When Sc4AsPSe2 (P2/m) is calculated with HSE06 hybrid DFT, the mean atomic volume is 19.9 Å^3/atom.
We ran GGA-PBEsol on GaAlSb2 (Pca21) and found that its mean atomic volume is 26.2 Å^3/atom.